First-principles data

Within r2SCAN+rVV10, AuSbAs [P213] is found to have a G of 34 GPa and a tensile modulus of 90 GPa.